crystal, symmetry, system, method, remark, result
"amorphous HfO2 with 6.7 OH per nm², then modified (OH replaced by F: 5.0 per nm²)", -, "recoil ejection of HfF from the surface, kick along the outward normal to the group HfF as a whole, which has 3 Hf-O and 2 Hf-F bonds to the surface and whose Hf lies 1.91 Å below the highest atom, 1.19 nm² cell at 0 K, one trajectory after a recoil of 17.33 eV, the departing fragment being the kicked atoms with any ligands that hung on them, less any that have broken away", r2SCAN molecular dynamics, a learned potential made the glass, kinetic energy of the departing fragment along the normal (at 13.3 fs) 15.54 eV; kinetic energy of the departing fragment along the normal (at 26.8 fs) 12.04 eV; kinetic energy of the departing fragment along the normal (at 41.8 fs) 7.98 eV; kinetic energy of the departing fragment along the normal (at 64.3 fs) 3.73 eV; kinetic energy of the departing fragment along the normal (at 94.3 fs) 2.06 eV; kinetic energy of the departing fragment along the normal (at 130.3 fs) 1.88 eV
single gallium adatom on the hydrogen-terminated (111) surface of silicon (one hydrogen atom per top-layer atom), -, -, rev-vdW-DF2, the same calculation in r2SCAN+rVV10 missed its lab check on metal adatoms, adsorption energy from the free atom (negative if bound) -0.870 eV
hexagonal GaN, -, "Al_Ga-Li_Ga, total spin moment of 2 μB in the 0 charge state and 1 μB in the -1 charge state", HISS + one-dimensional multiphonon theory with HSE06 coupling, "from an extrapolated curve; near or past the s-wave limit, so it only shows fast capture; such values missed their lab check badly, and real capture can be far faster", direct multiphonon capture cross-section at 300 K (hole capture at charge -1) 4.1e-13 cm²
gas-phase protolysis Zr(N(CH3)2)4 + HCl → Zr(N(CH3)2)3Cl + HN(CH3)2, -, -, ωB97X-D3(BJ), -, Zr-N distance (reacting bond in the first reactant) 2.05 Å; Zr-N Mayer bond order (reacting bond in the first reactant) 0.90; Hirshfeld charge on the Zr in the first reactant 0.67 e; H-Cl distance (reacting bond in the second reactant) 1.28 Å; H-Cl Mayer bond order (reacting bond in the second reactant) 0.99
a-In–Ga–Zn–O with cation ratio In:Ga:Zn = 5:1:6, -, "O atom (neighbours Ga at 1.89 Å (which has 4 O), Zn at 1.96 Å (4 O), In at 2.24 Å (5 O), Zn at 2.27 Å (5 O)), no defects, quench #6, broadening = 1 eV, energy calibrated to expt. ZnO peak", r2SCAN with a full core hole, such values missed their lab check; a learned potential made the glass, onset of the O K-edge absorption (where the cross-section reaches 0.25 Mb) 532.29 eV; centroid of the O K-edge absorption (over 528 to 548 eV) 538.32 eV; peak energy of the O K-edge absorption (the only peak) 535.0 eV
HCl(ads) → Cl(ads) + H(ads) on Ru(0001) with 6.9 Cl atoms per nm² preadsorbed, -, lateral cell area: 1.02 nm², harmonic transition-state theory on RPBE//rev-vdW-DF2, any barrier to entering the layer is left out; the saddle is mainly another motion than the bond's breaking, "log10 of the reaction probability per collision from the gas (300 °C, if the layer doesn't block it) -9.0"
HfZrO4 (hafnium zirconium oxide), Pc, "F_O-H_i, at an O site coordinated by 1 Hf and 2 Zr (mean distance 2.11 Å), magnetic moment 1 μB in charge state +1 and 0 μB in charge state 0, metastable configuration in charge state 0", DD-r2SCAN, one charge is never the lowest (negative U), transition level above valence band (+1/0) 5.60 eV; transition level below conduction band (+1/0) 0.73 eV
wurtzite BeO, P6_3mc, "V_O, total spin moment of 0 μB in the 0 charge state and 1 μB in the -1 charge state", DFT-HSE06, "one charge is never the lowest (negative U); the carrier changes its orbital on the way; such barriers missed their lab check, and real ones can be far lower", Marcus capture barrier (electron capture at charge 0) 0.04 eV